r²SCAN on HSE06 geometries predicts that a H–vacancy defect pair (H_i–V_Ga) in GaN (gallium nitride) (charge +1, spin 3/2, about Cs symmetry, nucleus: Ga with 4 N at 1.93 to 1.94 Å, 1.94 Å from the atom with the most spin, mean of 2 alike, the lower in isotropic coupling's size of 2 such) (remark: a state with opposed spins is lower; the ground state is unsure; the isotropic part lacks core polarization; in a test radical the isotropic part was over 25% off the all-electron value) has a ⁶⁹Ga isotropic hyperfine coupling of -36.7 MHz and a b(⁶⁹Ga) (axial hf term, A∥ = a + 2b) of -0.32 MHz.